{"formula": "bixbyite In2O3", "sg": "Ia-3", "case": "pair made of a N dopant on an O site and a Mg dopant on an In site, most stable configuration of each charge state", "xc": "r2SCAN", "remark": "the supercell may bias an open shell's anisotropy; not checked against measurements", "(dE_f/dε_∥)_min over orientations, (001) biaxial strain, tension positive, q = +2, EF = E_VBM [meV/%]": -75, "biaxial strain coefficient of the defect formation energy ((001) plane, tensile positive), highest value over all orientations, charge state +2, Fermi energy at the valence-band edge [meV/%]": 11, "rate of change of the formation energy with uniaxial-stress tensile strain along [110], q = +2, Fermi energy at the valence band edge, lowest value over orientations [meV/%]": -32, "formation energy change per unit tensile strain under [110] uniaxial stress, highest value over orientations, q = +2, EF at the valence band maximum [meV/%]": 25}
{"formula": "reaction Si(CH2SiH3)(OH)2-NHSiH3 + HO2⁻ (aq, Si-N cleavage, anion O-O bond kept, SiCN cluster model)", "case": "extra explicit waters: 3, etchant: 1 M, mechanism: associative", "xc": "LC-ωPBE-D3(BJ)/SMD//B3LYP-D4", "remark": "this method missed its lab check", "Gibbs free energy change from the separated reactants to the product complex at 25 °C [kJ mol⁻¹]": -10.7}
{"formula": "Ta_i in amorphous SiO2", "case": "q = +1, mean over supercells", "xc": "r2SCAN", "remark": "a learned potential made the glass", "Bader net charge qB of Ta at the initial site of the migration path [e]": 2.20, "total spin magnetic moment at the initial NEB endpoint [μB]": 0.5, "minimum Ta–neighbour separation at the beginning of the migration path [Å]": 1.87, "deformation energy of the glass, initial site of the hop [eV]": 11.95}
{"formula": "pristine β-Ga2O3(010)", "case": "surface Ga atom (bonded to 3 O, and to C of the adsorbate; 0.2 Å below the adsorbate-free surface's top heavy atom) beside reacted hexafluorobutadiene (split into F (on Ga) and C4F5 (on Ga and O)), adsorption density 0.73 nm⁻²", "xc": "HSE06 ΔSCF on r2SCAN+rVV10 geometries", "remark": "its lab check passed, but had no case like this; the surface is metastable, as it has a lower form; its calibration, in a metal, may not carry over; other products may be lower", "Ga 2p3/2 core ionization energy (relative to the vacuum level of the surface with no adsorbate, calibrated using one experimental peak) [eV]": 1122.85}
{"formula": "α-quartz SiO2", "sg": "P3221", "case": "interstitial K, charge 0, spin 1/2, about C1 symmetry, nucleus: O with 2 Si at 1.61 to 1.74 Å and 1 K at 2.40 Å, 1.74 Å from the atom with the most spin", "xc": "DD-PBE0 on HSE06 geometries", "remark": "this charge is never the stable one", "isotropic part of the ¹⁷O hyperfine tensor [MHz]": -31.5, "anisotropic ¹⁷O hyperfine coupling constant b (A∥ = a + 2b) [MHz]": -2.62, "oxygen-17 quadrupole coupling constant (QCC) [MHz]": -6.36, "integrated spin magnetization in the atom's Voronoi volume [electrons]": 0.023}
{"formula": "gaseous AsCl3", "case": "name: arsenic trichloride", "xc": "G0W0@ωB97X-D3(BJ)//ωB97X-D3(BJ)", "electron binding energy of occupied level 1, numbered downward from the highest with degenerate levels taken together [eV]": 10.9, "electron binding energy of occupied level 2, numbered downward from the highest with degenerate levels taken together [eV]": 11.9, "electron binding energy of occupied level 3, numbered downward from the highest with degenerate levels taken together [eV]": 12.8, "electron binding energy of occupied level 4, numbered downward from the highest with degenerate levels taken together [eV]": 14.0, "electron binding energy of occupied level 5, numbered downward from the highest with degenerate levels taken together [eV]": 14.8, "electron binding energy of occupied level 6, numbered downward from the highest with degenerate levels taken together [eV]": 19.8}
{"formula": "Ru adatom on single-layer 1T-PtS2", "xc": "HSE06//r2SCAN+rVV10", "remark": "the same calculation in r2SCAN+rVV10 missed its lab check on barriers; the adatom is metastable, as it's lower once it enters or rearranges the surface; it may sink or react before it hops; functionals disagree on its spin", "lowest hopping diffusion barrier [eV]": 0.388}
{"formula": "grain boundary diffusion of Sb along the Σ5 (310)[001] symmetric tilt grain boundary in fcc Rh", "xc": "r2SCAN", "remark": "this method missed its lab check; may depend on the cell's width", "Ea along [001], with any defect formation energy included [eV]": 1.58, "activation energy in the easiest direction minus the bulk value [eV]": -1.77, "activation enthalpy of s·δ·Dgb relative to volume diffusion, lowest-energy direction [eV]": -2.44}
{"formula": "wurtzite ZnO with zirconium substituted on 2.08% of cation sites and a compensating cation-vacancy concentration of 2.08% of cation sites", "case": "no applied stress, one quasirandom Zn46ZrO48 supercell, single-domain homogeneous reversal by way of the h-BN-type structure", "xc": "r2SCAN", "remark": "the same calculation in r2SCAN+rVV10 missed its lab check; real films switch at far lower fields", "intrinsic coercive field from the maximum slope of the switching path, forward [MV/cm]": 15.1, "intrinsic coercive field for backward switching, from the steepest slope of the energy path [MV/cm]": 16.2}
{"formula": "low-k organosilicate glass (SiCOH) with a 1:1 CH3:Si ratio (Si22C22O33H66 supercell)", "case": "one Cl2 molecule, at the bottleneck in one periodic cell, closest contact 2.66 Å between Cl of the gas and H of the glass, opening centred 1.09 Å from the nearest atom of the undisturbed structure", "xc": "r2SCAN+rVV10", "remark": "not checked against measurements; the glass is a bond-switching model; for the intact gas, which may also react with the glass; a lower path may be missing", "permeation barrier (highest point on the lowest-barrier path through the glass, relative to the free gas) [eV]": 0.96, "energy barrier for diffusion along the easiest path through the glass (highest point minus lowest-energy site) [eV]": 1.34, "zero-point energy (ZPE) correction to the energy barrier for permeation [eV]": 0.03}
{"formula": "ZnO", "sg": "P6_3mc", "case": "hexagonal wurtzite, uniaxial [2-1-10] tension superimposed on a constant hydrostatic tensile preload of 2 GPa, other stresses relaxed, stress and strain zeroed after preloading", "xc": "r2SCAN", "length of the most stretched Zn–O bond at 0% tensile strain [Å]": 1.982, "length of the most stretched Zn–O bond at 1% tensile strain [Å]": 1.984, "length of the most stretched Zn–O bond at 2.5% tensile strain [Å]": 1.988, "length of the most stretched Zn–O bond at 5% tensile strain [Å]": 1.996, "length of the most stretched Zn–O bond at 7.5% tensile strain [Å]": 2.005, "length of the most stretched Zn–O bond at 10% tensile strain [Å]": 2.016}
{"formula": "gaseous ScCp2", "case": "name: bis(cyclopentadienyl)scandium", "xc": "binary-encounter-Bethe (BEB) theory on G0W0 levels//ωB97X-D3(BJ)", "remark": "not checked against measurements", "maximum total electron-impact ionization cross section [Å²]": 29.4, "electron energy at which the ionization cross section peaks [eV]": 70}
{"formula": "AlH3(N(CH3)3) adsorbed on Al-terminated RuAl(100) precovered with 2.5 Me-amd per nm²", "case": "1.61 nm² cell, Me-amd: N,N'-dimethylacetamidinate", "xc": "rev-vdW-DF2", "remark": "this method missed its lab check on clean surfaces; the clean surface's cell may differ in width", "adsorption energy difference from the bare surface (positive if weaker) [eV]": 0.50}
{"formula": "ferroelectric Pca2_1 Hf0.5Zr0.5O2(111) film sandwiched between Ru(0001) electrodes under short-circuit conditions", "case": "6 cation planes thick, ordered alloy, hcp Ru strained to fit the film, abrupt single-domain model, polarization counted from cubic fluorite, with V in place of all the outermost cations and 1/2 O added for each outermost cation at its top interface, polarized toward the top interface", "xc": "LDA on r2SCAN+rVV10 geometries", "remark": "the same calculation in HSE06 missed its lab check; sensitive to spin; the film became distorted at an interface", "Schottky barrier for electrons ΦBn (P away from the contact) [eV]": 1.59, "electron SBH at the interface on the head side of the polarization vector [eV]": 2.32, "Φp (P pointing away from the interface) [eV]": 2.37, "p-type Schottky barrier with polarisation pointing towards the interface [eV]": 1.63}
{"formula": "a-In–Ga–Zn–O with cation ratio In:Ga:Zn = 3:2:1", "case": "O atom (bonded to 2 In, 1 Ga and 1 Zn; 3.34 Å from the defect) at an O vacancy (charge +2; the missing O was bonded to 4 In; nearest metals In at 2.3 Å, In at 2.5 Å, In at 2.6 Å, In at 2.9 Å and In at 3.2 Å)", "xc": "HSE06 on r2SCAN geometries", "remark": "such values missed their lab check; a learned potential made the glass", "NQCC C_Q for ¹⁷O [MHz]": -2.86}
{"formula": "N on O's site with added H near the interface of amorphous SiO2 on amorphous InGaZnO4", "case": "6.3 Å into the amorphous InGaZnO4 from interface 2", "xc": "HSE06", "remark": "one site in one model; the passivant doesn't stay bonded at the defect", "net spin magnetic moment in charge state +5 [μB]": 1, "largest atomic Hirshfeld spin population, on N, charge state +5 [μB]": 0.56}
{"formula": "a-In–Ga–Zn–O with cation ratio In:Ga:Zn = 1:1:4", "case": "Zn atom (bonded to 4 O at 1.92 to 2.03 Å), defect-free, melt-quenched sample 6", "xc": "HSE06 on r2SCAN geometries", "remark": "such values missed their lab check; a learned potential made the glass", "⁶⁷Zn quadrupole coupling C_Q (eQV_zz/h) [MHz]": 18.6}
{"formula": "reaction Hf(NH3)CpCl3* → Hf(NH3)CpCl2* + Cl* on Hf/N-terminated HfN(100)", "xc": "harmonic transition-state theory on RPBE//rev-vdW-DF2", "remark": "an adsorbate's ring lies on the surface, and has nearly left its metal", "log10 of the forward rate coefficient in s⁻¹ at 200 °C": 5.7, "log10 of the forward rate coefficient in s⁻¹ at 300 °C": 6.8, "log10 of the forward rate coefficient in s⁻¹ at 400 °C": 7.6}
{"formula": "clean (1-102) face of Al2O3 in the alpha phase", "case": "Hf atom (bonded to 4 Cl, and to 2 O of the surface) of intact adsorbed HfCl4, adsorption density 0.82 nm⁻²", "xc": "HSE06 ΔSCF on r2SCAN+rVV10 geometries", "remark": "its lab check passed, but had no case like this; its calibration, in a metal, may not carry over; less sure for a transition metal in a compound", "Hf 4f7/2 core ionization energy (relative to the vacuum level of the surface with no adsorbate, calibrated using one experimental peak) [eV]": 22.37}
{"formula": "monoclinic HfO2", "sg": "P21/c", "case": "Lu on Hf's site next to Ti on Hf's site, charge +1, spin 1, about C1 symmetry, nucleus: O with 1 Ti at 2.08 Å and 2 Hf at 2.23 to 2.27 Å, with the most spin", "xc": "r2SCAN on HSE06 geometries", "oxygen-17 quadrupole coupling constant (QCC) [MHz]": -11.6, "integrated spin magnetization in the atom's Voronoi volume [electrons]": 0.713}
{"formula": "amorphous InZnO_x (In/Zn = 1/3)", "case": "O atom (bonded to 3 In; 2.67 Å from the defect) at an O vacancy with one H 2.4 Å away (charge -1; as H on metal; the missing O was bonded to 1 In and 3 Zn; the metals nearest to the vacant site are In at 1.7 Å, Zn at 1.8 Å, Zn at 2.0 Å, Zn at 2.3 Å and In at 3.3 Å)", "xc": "r2SCAN", "remark": "not checked against measurements; a learned potential made the glass; it may ionize in a larger cell; metals trap two of the electrons, and in HSE06 such forms are almost never as stable as charge +1; without the cell's charged background, about 0.2 eV higher per unit of positive charge; with the core hole its sign may differ", "O 1s binding energy shift without final-state effects, relative to the O average in the defect-free film [eV]": -1.02, "initial-state oxygen 1s core-electron binding energy minus that of the same atom without the defect [eV]": -0.22}
{"formula": "vapor-phase conversion of GeH3Cl and BH3 into GeH4 and BH2Cl by exchange of ligands", "xc": "CCSD(T)//ωB97X-D3(BJ)", "remark": "not checked against measurements", "ΔH_rxn at 298 K [kJ mol⁻¹]": -34.6}
{"formula": "the reaction Cu(P(CH3)3)(acac)* → Cu(P(CH3)3)* + acac* on Al-terminated θ-CuAl2(001) precovered with 5.5 CH3 per nm²", "case": "1.83 nm² cell, acac: acetylacetonate", "xc": "harmonic transition-state theory on r2SCAN+rVV10//rev-vdW-DF2", "remark": "the same calculation in rev-vdW-DF2 missed its lab check on clean surfaces' barriers; the surface itself rearranges; the layer rearranges into a higher form than its reference, and a lower one may exist; it may split as it lands; only an estimate, as no saddle converged; may be too fast, as any rise to the separated fragments isn't counted", "log10 of the forward rate coefficient in s⁻¹ at 200 °C": 10.2, "log10 of the forward rate coefficient in s⁻¹ at 300 °C": 10.6, "log10 of the forward rate coefficient in s⁻¹ at 400 °C": 10.9}
{"formula": "wurtzite AlN alloyed with Zn and Ti at 16.7% and 16.7% of the cation sites, respectively", "case": "film orientation (0001), +1% biaxial strain, single quasi-random Al32Zn8Ti8N48 supercell, lowest unconstrained path located for switching 48 formula units", "xc": "HSE06 on r2SCAN+rVV10 geometries", "remark": "not checked against measurements", "polarization switching barrier [meV per formula unit]": 74.4}
{"formula": "the gas-phase ligand exchange PtH2(MeCp)(CH3) + AlH3 → PtH3(MeCp) + AlH2(CH3)", "xc": "transition-state theory with Eckart tunneling on ωB97M-V//ωB97X-D3(BJ)", "remark": "not checked against measurements; part of the path wasn't followed, so the barrier may be higher", "common logarithm of the limiting high-pressure reaction probability per collision at 100 °C": -8.6, "common logarithm of the limiting high-pressure reaction probability per collision at 200 °C": -7.7, "common logarithm of the limiting high-pressure reaction probability per collision at 300 °C": -7.1, "common logarithm of the limiting high-pressure reaction probability per collision at 400 °C": -6.7}
{"formula": "single Nb adatom at a close-packed step on the Ir(100) surface", "xc": "r2SCAN+rVV10", "nearest-neighbour distance to Ir at the foot of the step [Å]": 2.51, "Bader atomic charge at the step foot [e]": 1.37, "absolute value of the Hirshfeld magnetic moment at the step's foot [μB]": 0.00}
{"formula": "wurtzite AlN", "sg": "P63mc", "case": "Ga on Al's site next to Zn on Al's site, charge +1, spin 1, about Cs symmetry, nucleus: Al with 4 N at 1.87 to 1.91 Å, 1.91 Å from the atom with the most spin", "xc": "HSE06", "remark": "the isotropic part lacks core polarization", "isotropic ²⁷Al HFCC [MHz]": -11.4, "²⁷Al dipolar hyperfine coupling b (A∥ = a_iso + 2b) [MHz]": 0.61}
{"formula": "otherwise H-covered 4H-SiC(000-1) with bilayer steps", "case": "band of the bend of CH bonded to three Si (2 modes per cell) at the reacting site after the step SiH4(g) → SiH3* + H* (at an atom of a step's edge and the lower terrace's nearest (bare Si and bare C); with very narrow terraces), 2.6 nm² surface cell", "xc": "PBEsol", "remark": "not checked against measurements; the product may have lower forms", "IR band intensity per simulation cell (electric field along the surface normal) [km/mol]": 0.2}
{"formula": "reaction Ni(CH2CHCH2)(Cp)* → Ni(CH2CCH2)(Cp)* + H* on Si-terminated NiSi2(111) precovered with 5.2 CH2CHCH2 per nm²", "case": "supercell area of 1.15 nm²", "xc": "optB88-vdW//rev-vdW-DF2", "remark": "the same calculation in rev-vdW-DF2 missed its lab check on clean surfaces' barriers; the layer has a lower arrangement that the search missed; the surface itself rearranges; counts from the reactant's rearranged layer; the top may be too high, as its layer is in a higher form than the reactant's; the search may have missed a lower arrangement of the layer", "apparent activation energy relative to the gas-phase reactant [eV]": 1.80}
{"formula": "a-In–Ga–Zn–O with cation ratio In:Ga:Zn = 4:1:1", "case": "O atom (bonded to 3 In; to 4 In without the defect; 3.67 Å from the defect) at interstitial H (charge -1; as a hydroxyl; nearest metals Ga at 2.4 Å, In at 2.7 Å, In at 2.7 Å, In at 2.9 Å and In at 3.1 Å)", "xc": "r2SCAN", "remark": "not checked against measurements; a learned potential made the glass; metals trap two of the electrons, and in HSE06 such forms are almost never as stable as charge +1; includes a lasting rearrangement of the glass; without the cell's charged background, about 0.2 eV higher per unit of positive charge; with the core hole its sign may differ", "O 1s binding energy shift without final-state effects, relative to the O average in the defect-free film [eV]": 0.33, "initial-state oxygen 1s core-electron binding energy minus that of the same atom without the defect [eV]": -0.13}
{"formula": "cubic BN (F-43m) with Si at 6.25% of the N positions and a dopant density of 5.3 × 10²¹ /cm³", "case": "regular array of uncharged dopant atoms, r2SCAN-optimized cell of the undoped host, site point group -43m, spin-orbit effects omitted", "xc": "LAK on r2SCAN geometries", "remark": "not checked against measurements; another form is close in energy, and other methods may prefer it; its carriers are neither clearly free nor bound", "dopant-induced shift of the lowest split conduction-band-edge level in the minority spin channel [eV]": 0.007, "spectral weight, lowest split CBM level (minority spin) [%]": 66, "shift due to doping of the second-lowest minority-spin level arising from the splitting of the conduction band minimum (CBM) [eV]": 0.050, "minority-spin spectral weight of the second-lowest level of the split conduction band edge [%]": 29}
{"formula": "silylation channel of the gas-phase SiBr4 + SiHCl3 reaction leading to SiBr3SiCl3 + HBr", "xc": "r2SCAN-D4//ωB97X-D3(BJ)", "remark": "not checked against measurements", "enthalpy barrier at 298 K with respect to the free reactants on the singlet potential energy surface [kJ mol⁻¹]": 254.6}